compound  space group  case  functional  remark  result
AlAu$_{4}$  I4/m  -  optPBE-vdW  -  D(E) averaged from about 0.4 eV below to about 0.4 eV above E$_{F}$ 0.296 states/eV per atom
Ti2Mo2S5Se3  P3m1  +2.25% shear strain between [11-20] and [1-100]  DFT-r2SCAN  -  D(E) averaged from about 0.4 eV below to about 0.4 eV above E$_{F}$ 0.238 states/eV per atom
TaZrB$_{4}$  P6/mmm  2:2 superlattice  r²SCAN+rVV10  -  D(E) averaged from about 0.4 eV below to about 0.4 eV above E$_{F}$ 0.185 states/eV per atom
CoMn  Pmmn  using the MnIr cell parameters  DFT-r2SCAN  -  D(E) averaged from about 0.4 eV below to about 0.4 eV above E$_{F}$ 0.800 states/eV per atom; spin polarization near E$_{F}$ -25.57 %; largest atomic spin magnetic moment 3.995 μ_B
Sn$_{8}$RhRu$_{3}$  P422  biaxially strained by +2% in the (100) plane, cell otherwise fixed  AM05  -  D(E) averaged from about 0.4 eV below to about 0.4 eV above E$_{F}$ 0.599 states/eV per atom
Hf3Nb5Ru4  I4/mmm  -  DFT-PBEsol  -  D(E) averaged from about 0.4 eV below to about 0.4 eV above E$_{F}$ 0.821 states/eV per atom
Nb$_{2}$CuS$_{6}$  P-1  -  vdW-DF-cx+U  -  D(E) averaged from about 0.4 eV below to about 0.4 eV above E$_{F}$ 0.336 states/eV per atom
Pt$_{3}$NiRu$_{4}$P$_{4}$  P-43m  -  r²SCAN+rVV10  doubtful  D(E) averaged from about 0.4 eV below to about 0.4 eV above E$_{F}$ 0.488 states/eV per atom
Sn$_{2}$Ca  P2$_{1}$/m  -  DFT-PBEsol  -  D(E) averaged from about 0.4 eV below to about 0.4 eV above E$_{F}$ 0.542 states/eV per atom
Ba8Zn3Cd  C2/m  -  DFT-r2SCAN  -  D(E) averaged from about 0.4 eV below to about 0.4 eV above E$_{F}$ 0.942 states/eV per atom; highest Γ-point phonon frequency of the simulation cell 98.32 cm⁻¹; formation energy referenced to the I4/mmm phases of Ba$_{2}$Zn and Ba$_{2}$Cd 3.005 meV/atom
Ga$_{3}$PdSr$_{2}$  P-6m2  -  DFT-r2SCAN  -  D(E) averaged from about 0.4 eV below to about 0.4 eV above E$_{F}$ 0.553 states/eV per atom
Ni$_{3}$Na$_{2}$  C2/m  -  HISS  -  D(E) averaged from about 0.4 eV below to about 0.4 eV above E$_{F}$ 0.254 states/eV per atom; spin polarization near E$_{F}$ -7.14 %; largest atomic spin magnetic moment 0.945 μ_B
Nb$_{2}$Sc$_{5}$O$_{12}$  C2/m  -  OFR2  -  D(E) averaged from about 0.4 eV below to about 0.4 eV above E$_{F}$ 0.064 states/eV per atom
Nb$_{2}$TaC$_{2}$  C2/m  -  DFT-HSE06  -  D(E) averaged from about 0.4 eV below to about 0.4 eV above E$_{F}$ 0.304 states/eV per atom
germanium diarsenide  Pa-3  -  SCAN  -  D(E) averaged from about 0.4 eV below to about 0.4 eV above E$_{F}$ 0.351 states/eV per atom
AlZnPd$_{2}$  Fm-3m  -  DFT-r2SCAN  -  D(E) averaged from about 0.4 eV below to about 0.4 eV above E$_{F}$ 0.353 states/eV per atom; highest Γ-point phonon frequency of the simulation cell 288.2 cm⁻¹